First-principles data

| crystal | space group | case | theory | result |
|---|---|---|---|---|
| Ba3In2(AsO4)4 | P21/c | (010) surface | r²SCAN | specific surface energy 0.71 J/m² |
| Al6TaHf | P4/mmm | - | PBEsol | shear modulus μ 102 GPa; elastic modulus 240 GPa |
| TaCrSe5(100) | P21/m | - | r2SCAN+rVV10 | work function 4.85 eV |
| Ga2InAg3Se6 | I-4 | Br substituting for Se | the study of a defect (r2SCAN+rVV10, against HSE06's band edges) | defect formation energy at mid-gap under the most favorable growth conditions 0.67 eV |
| Mo4VSi3(110) | I4/mcm | - | r²SCAN | specific surface energy 2.40 J/m² |
| GeO | P212121 | - | the study of doping limits (r2SCAN, against HSE06's band edges) | n-type doping limit below the conduction band minimum 0.26 eV |
| SnPOF7(111) | Pbca | - | r2SCAN+rVV10 | specific surface energy 0.15 J/m² |
| Ba3PbBr4F4 | P4mm | - | HSE06+D3 | calculated smallest direct band-gap energy Eg,dir 5.03 eV; calculated SOC-corrected band gap 4.26 eV; density ρ 5.92 g/cm^3; energy relative to competing phases 9 meV per atom |
| CaGe2O5 | P-1 | - | HSE06 | calculated Eg 4.56 eV |
| orthorhombic MgSiN2(110) | Pna21 | - | r2SCAN+rVV10 | specific surface energy 2.34 J/m² |
| Nb2BaO6(120) | Pbam | - | r²SCAN | r2SCAN E_ads(H2, molecular) -0.11 eV |
| Pt2Mg3Sc3 | P4/mmm | - | r²SCAN | heat of formation -0.68 eV/atom |
| Ti4GeSi7 | P-1 | - | r2SCAN, for its lowest face | surface energy γ 1.57 J/m²; work function Φ 4.48 eV |
| Ta4TiN5 | I4/m | - | r²SCAN | shear modulus μ 135 GPa; elastic modulus 357 GPa |
| GeAs4Te7 | P-3m1 | - | r2SCAN+rVV10 | V/N 27.8 Å³ per atom |
| AlNbSc2B8(0001) | P6/mmm | - | r²SCAN | work function 4.54 eV |